DFT results

LiPdH (space group P4/mmm, no. 123) by derived from r2SCAN and from the RPA on formation and cohesion (on PBE's orbitals) → RPA correction to E_form 0.04 eV atom⁻¹
carbon nitride imide (C2HN3) by derived from r2SCAN and from the RPA on formation and cohesion (on PBE's orbitals) → RPA correction to E_form 0.08 eV atom⁻¹
cubic perovskite CaNiH3 by derived from PBEsol and from the RPA on formation and cohesion (on PBE's orbitals) → RPA correction to E_form 0.16 eV atom⁻¹
NaCl-type lanthanum arsenide by derived from r2SCAN and from the RPA on formation and cohesion (on PBE's orbitals) → RPA correction to E_form 0.18 eV atom⁻¹
rock salt vanadium nitride by derived from PBE and from the RPA on formation and cohesion (on PBE's orbitals) → RPA correction to E_form -0.05 eV atom⁻¹